DFT results

crystal  space group  system  functional  remark  surface formation energy [J m-2]
NiZn3  Pm-3m  (211) surface, no spin  r2SCAN  -  1.32
Ba4BiAuGa6Se10S6 (0 1 1)  Pm  -  r2SCAN  -  0.22
Cu2NiSiS4 (1 1 2)  Fmm2  -  r2SCAN  -  0.63
YRhO3 (1 1 0)  Pnma  -  r2SCAN  may be polar  2.00
Na2AgAuO2 (0 0 1)  Fmmm  -  r2SCAN  -  0.42
Ir4Si3As2Te3 (0 0 1)  Pc  -  r2SCAN+rVV10  -  1.09
Sr5Bi2Sb2 (1 0 0)  Cmce  -  r2SCAN+rVV10  -  0.67
anti-bixbyite zinc nitride (1 1 0)  -  -  r2SCAN  -  1.12
HfTi2Al (1 1 4)  I4/mmm  -  r2SCAN  -  2.08
TlBiO3 (0001)  R-3  -  r2SCAN+rVV10  -  0.16
SnSi9 (1 0 0)  P21  -  r2SCAN  -  1.30
Sc2TiCO2 (10-11)  P63/mmc  -  r2SCAN  -  1.68